Calculated properties

Al2 As5 In6 N3 [R3m, #160] was studied in DFT (r2SCAN), where its formation energy from the elements equals -0.16 eV atom⁻¹. the molybdenum chromium tantalum nitride Mo2CrTaN4 [P-3m1, #164] was studied in r2SCAN+rVV10, where its calculated energy band gap equals 0.00 eV. C10H8N6 [P21/c, #14] (under +3.38% shear between [100] and [010]) was studied in rVV10, where its average electron effective mass equals 3.23 m0. Within hybrid DFT (HSE06), NiAs-type AlP [P63/mmc] (-2.25% biaxial strain in the (11-20) plane, other dimensions held) is found to have a calculated energy band gap of 0.00 eV. Experimentally, unstrained AlP (F-43m) has a band gap of 2.52 eV (0 K, indirect). Lu5 N3 O3 [Pmm2, #25] was studied in DFT (PBEsol), where its calculated energy band gap equals 2.16 eV. Within DFT-LDA, the Ti-Al-Ta-Re compound TiAl5TaRe2 [Cm, #8] is found to have an electronic density of states near the Fermi level (within about 0.2 eV) of 0.529 states/eV per atom. Within DFT (PBEsol), Ag3 As1 Se3 [R3c, #161] ((0001) in-plane biaxial strain of -0.75%) is found to have an average electron effective mass of 0.37 m0. Nb4O5 [P42/nmc] (-2.4% biaxial strain in the (110) plane, other dimensions held) was studied in PET-OMat-S (machine-learned potential), where its energy difference ΔE with respect to the unstrained lattice equals 23.88 meV per atom and its mean in-plane normal stress in the tension-positive convention equals -13.45 GPa.